Calculated properties

At the LAK on r2SCAN geometries level, an O atom (neighbours Zn at 1.90 Å (which has 3 O), In at 2.21 Å (4 O), In at 2.27 Å (4 O), In at 2.37 Å (6 O); 2.87 Å from the defect) at an O vacancy (charge +1; the missing O was bonded to 1 In and 3 Zn; nearest metals In at 2.2 Å, Zn at 2.2 Å, Zn at 2.3 Å, Zn at 2.5 Å and Zn at 3.7 Å) in amorphous In-Ga-Zn-O (In:Ga:Zn = 2:1:2) (remark: a learned potential made the glass; it may ionize in a larger cell; this form is never the stable one in HSE06) shows a local s spin magnetization inside the PAW sphere of 0.010 electrons and a p-projected spin density integrated over the atomic PAW sphere of 0.062 electrons.

At the PBE0-D3(BJ)//ωB97X-D3(BJ) level, the gas-phase dissociative ionization e⁻ + SiH2(iPr) → SiH2⁺ + iPr + 2 e⁻ (remark: not checked against measurements) shows a thermochemical threshold at 0 K of 11.48 eV.

According to DFT-r2SCAN, Ge (Fd-3m) (sheared along [11-2] on the (111) plane with hydrostatic pressure held at 4 GPa, remaining stresses relaxed, stress and strain referenced to the hydrostatically compressed crystal) (remark: not checked against measurements) has a theoretical shear strength at the first true-stress peak of 6.01 GPa and an engineering shear strain γm corresponding to the stress maximum of 24.5 %.

According to ωB97X-D3(BJ), gaseous TiCpBr⁺ (doublet, cation of: bromo(cyclopentadienyl)titanium) has a net atomic charge of titanium in the Hirshfeld scheme of 0.71 e, a Hirshfeld partial charge on the cyclopentadienyl (Cp) ligand of 0.36 e, a net atomic charge of bromine in the Hirshfeld scheme of -0.07 e, a Hirshfeld atomic spin population of titanium of 0.98, a Hirshfeld spin population on the Cp ligand of 0.04 and a Hirshfeld atomic spin population of bromine of -0.01.

According to rev-vdW-DF2, the reaction CH3NH2* → CH2NH2* + H* on Co(0001) has a breaking C-H bond distance at the TS of 1.52 Å, a TS imaginary mode frequency with a frozen slab (absolute value) of 985 1/cm, a net charge on the adsorbate at the saddle point (Bader partitioning) of -0.11 e and a ZPE difference between transition state and initial state of -0.18 eV.

According to rev-vdW-DF2, the Mo_Al defect 4.9 Å beneath the Al/Sc-terminated (111) surface of Al3Sc (remark: this method missed its lab check on pure metals) has an energy to replace one aluminum atom with molybdenum using the elemental solids as reservoirs of 1.07 eV.

At the transition-state theory on r2SCAN+rVV10 level, MoCl5 adsorbed on a full inhibitor layer of acetic acid (bound by AcOH + OH* → C2H3O2* + H2O; 6.7 per nm²) on amorphous HfO2 film surface with an areal OH density of 6.7/nm² (in-plane cell area 1.19 nm²) (remark: not checked against measurements; one patch of a glass that a learned potential made; with estimated vibrations) shows an activation energy for molecular desorption from the Arrhenius equation at 400 °C of 1.30 eV, a log10 of the pre-exponential for desorption of the adsorbed molecule without reaction, in s⁻¹, at 400 °C of 19.1, a log10 of the rate constant for non-dissociative desorption in s⁻¹ at 250 °C of 6.5, a log10 of the rate constant for non-dissociative desorption in s⁻¹ at 400 °C of 9.3 and a log10 of the rate constant for non-dissociative desorption in s⁻¹ at 550 °C of 11.1.

At the ωB97M-V/SMD//B3LYP-D4 level, the aqueous cleavage of the Si-N bond of SiH-NH at a corner of the cage Si4(NH)6, whose other corners bear H (a cluster model of silicon nitride) by acid hydrolysis with H3O⁺ (3 additional explicit water molecules, 1 M etchant, associative pathway, not the lowest path found) (remark: this method missed its lab check; rough, as a constrained structure stands in for a saddle; a structure keeps a stray imaginary mode; ωB97M-V's Si-N barriers are far below those from measured etch rates) shows a Gibbs free energy of activation ΔG‡ at 25 °C for the greatest climb from the reactants or any previously reached minimum of 6.1 kJ mol⁻¹.

At the HSE06 ΔSCF on r2SCAN geometries level, Ge on Y's site in cubic Y2O3 (Ia-3) (charge -1, on the Y site with 6 O at 2.28 Å, atom: O with 1 Ge at 2.01 Å and 3 Y at 2.26 to 2.33 Å, 2.0 Å from the defect) (remark: such values missed their lab check) shows an O 1s binding energy shift with respect to the pristine bulk of 0.09 eV.

According to transition-state theory on HSE06-D3(BJ)//r2SCAN+rVV10 with a ωB97M-V cluster correction, the etch step (*Si)Si(OH)3 + H2O(g) + H2O(g) → *SiH + H2O(g) + Si(OH)4(g) (H2O breaking the last Si-Si back bond, with a second H2O as the proton's relay; once the site has reacted with 2 H2O) on Si(111) with a monolayer of H (one on each outermost Si atom) (A_cell = 1.15 nm²) (remark: r2SCAN+rVV10 missed its lab check on barriers) has a log10 of the rate constant of crossing the barrier in s⁻¹ (from an intermediate, 25 °C) of -11.9, a log10 of the rate constant of crossing the barrier in s⁻¹ (from an intermediate, 250 °C) of -2.2 and a log10 of the rate constant of crossing the barrier in s⁻¹ (from an intermediate, 600 °C) of 3.0.

According to DFT-r2SCAN, an O atom (bonded to 2 In, 1 Ga and 1 Zn; 3.84 Å from the defect) at interstitial H (charge -1; as H on metal; nearest metals In at 1.8 Å, Ga at 2.6 Å, Zn at 2.7 Å, Zn at 2.7 Å and In at 2.7 Å) in amorphous In-Ga-Zn-O (In:Ga:Zn = 2:1:1) (remark: such values missed their lab check; a learned potential made the glass; usually not the lowest form at this charge; includes a lasting rearrangement of the glass) has a C_Q(¹⁷O) of -2.09 MHz and a η (EFG) of 0.49.

At the HSE06 on r2SCAN+rVV10 geometries level, La-doped wurtzite AlN with La on 25% of cation sites, filling adjacent (0001) planes one after another (no applied stress, Al36La12N48 supercell, polarization reversed uniformly by way of the layered hexagonal phase) (remark: not checked against measurements; the saddle didn't fully converge; the band's highest image may be no saddle) shows an energy barrier to polarisation reversal, ΔEb of 239.7 meV per formula unit.

According to ωB97M-V/SMD//B3LYP-D4, the first transition state in the aqueous oxidation of the Ge-Si bond of GeH2(SiH3)-SiH3 (a cluster model of SiGe) by HO2⁻ (2 further explicit waters, etchant at 1 mol/L, multistep oxidation; at this point: Si-O forms) (remark: the vibrations don't confirm a saddle) has a Wiberg bond index of the Ge–Si bond to the leaving group of 0.99, an IAO partial charge of the central Ge of 0.05 e and a q_IAO(leaving Si) of 0.47 e.

At the DFT-r2SCAN level, an O atom (bonded to 3 In and 1 Zn; 2.90 Å from the defect) at interstitial H (charge +1; as a hydroxyl; nearest metals In at 2.5 Å, In at 2.7 Å, In at 2.7 Å, Zn at 2.8 Å and Zn at 3.0 Å) in amorphous In-Ga-Zn-O (In:Ga:Zn = 5:1:6) (remark: such values missed their lab check; a learned potential made the glass) shows a C_Q(¹⁷O) of 3.17 MHz and a η (EFG) of 0.53.

According to DD-PBE0 on HSE06 geometries, a P-for-Ga substitution (P(Ga)) in ZB GaAs (charge +1, spin 1/2, about C3v symmetry, nucleus: Ga with 4 As at 2.45 to 2.46 Å, 6.16 Å from the atom with the most spin, mean of 6 alike) (remark: the isotropic part lacks core polarization) has a ⁶⁹Ga isotropic hyperfine coupling of 51.1 MHz and a Ga-69 dipolar hyperfine constant A_dip (A∥ = A_iso + 2A_dip) of 1.39 MHz.

According to LAK on r2SCAN geometries, a Zn atom (neighbours O at 1.87, 1.96 and 1.98 Å; nearest metal Ga at 2.78 Å; 1.92 Å from the defect) at an O vacancy (charge +1; the missing O was bonded to 2 In and 1 Zn; nearest metals Zn at 1.9 Å, In at 2.0 Å, In at 2.0 Å, Ga at 3.3 Å and Zn at 3.6 Å) in a-InGaZnO4 (cooling rate 3 K/ps) (remark: not checked against measurements; a learned potential made the glass; the isotropic part lacks core polarization; this form is never the stable one in HSE06) has a ⁶⁷Zn isotropic hyperfine parameter A_iso of 62.5 MHz, a ⁶⁷Zn hyperfine tensor eigenvalue closest to zero of 55.3 MHz, a principal ⁶⁷Zn hyperfine coupling constant of intermediate magnitude of 59.4 MHz and a largest-magnitude principal value of the ⁶⁷Zn hyperfine tensor of 72.8 MHz.

According to DFT-PBEsol, interstitial C (C(i)) in cubic BAs (F-43m) (charge state +1, 1 unpaired electron) (remark: from a small supercell, whose images affect the defect strongly) has a smallest eigenvalue of the on-site force-constant matrix of C of 3.2 eV/Å², a middle eigenvalue of the on-site force-constant matrix of C of 25.4 eV/Å² and an on-site IFC of C (stiffest axis) of 43.1 eV/Å².

At the DD-RSH-CAM level, interstitial Cr (Cr(i)) in wurtzite CdSe (P63mc) shows a shortest Cr–Se separation, defect charge +2 of 2.72 Å and a shortest Cr–Se separation, defect charge +1 of 2.84 Å.

According to PBEsol ΔSCF on HSE06 geometries, an O atom (bonded to 4 In at 2.13 to 2.34 Å; 1.0 Å into the amorphous In2O3 from the interface) in a stack of all-amorphous HfO2-on-In2O3 stack (remark: atoms' shifts narrowly missed their lab check; one small model of the interface) has an O 1s chemical shift from the average binding energy in the bulk-like region of the amorphous In2O3 of 0.04 eV, an O 1s binding energy shift without final-state screening, measured from the average line inside the amorphous In2O3 of 0.15 eV and a core-hole screening contribution to the O 1s shift with respect to the average line in the interior of the amorphous In2O3 of -0.11 eV.

At the rev-vdW-DF2 level, the reaction Ru(Me-amd)2* → Ru(CH3NC(CH3)NCH2)(Me-amd)* + H* on Al-terminated RuAl(100) (Me-amd: N,N'-dimethylacetamidinate) (remark: this method missed its lab check; the barrier may be too low, as DFT didn't follow the whole path) shows an activation energy (Ea) relative to the adsorbed reactant state of 1.47 eV.

At the r2SCAN+rVV10 level, F-covered Al(100) at a coverage of 18.9 F atoms/nm², starting from the clean surface (1.27 nm² slab cell) (remark: a rebuilt layer, which a real surface needn't reach; from a provisional projection) shows a ⟨ICOHP⟩ of intact Al–Al back bonds, before modification, surface Al sites taking up 1 added F of -2.00 eV and a final-state average ICOHP of the unbroken back bonds to Al of surface Al atoms having 1 added F neighbors of -2.17 eV.

At the r2SCAN+rVV10 on rescaled rev-vdW-DF2 geometries level, the Ru(0001) slab with a single Co-for-Ru substitution at 2.1 Å depth (remark: the same calculation in rev-vdW-DF2 missed its lab check on pure metals; its moment differs between functionals, so its structure may too) shows an energy change on replacing one Ru with Co (solid Ru and ferromagnetic solid Co reservoirs) of 0.50 eV.

According to harmonic transition-state theory on RPBE//rev-vdW-DF2, the reaction AlH(EtCp)* → Al(EtCp)* + H* on Al/Ir-terminated IrAl(110) (remark: DFT didn't follow the whole path) has a base-10 logarithm of the forward reaction rate constant in s⁻¹ at 200 °C of 5.6, a base-10 logarithm of the forward reaction rate constant in s⁻¹ at 300 °C of 6.9, a base-10 logarithm of the forward reaction rate constant in s⁻¹ at 400 °C of 7.8 and a log10 of the reverse rate constant in s⁻¹ at 300 °C, per site at unit coverages of -6.1.

At the optB88-vdW//rev-vdW-DF2 level, the reaction Ti(CH3CH(CH3)O)3(CH3C(CH3)O)* → Ti(CH3CH(CH3)O)3* + CH3C(CH3)O* on Si-terminated C49-TiSi2(021) (axes a < c < b) (remark: the same calculation in rev-vdW-DF2 missed its lab check; the barrier may be too low, as DFT didn't follow the whole path) shows an activation energy (Ea) relative to the adsorbed reactant state of 1.36 eV.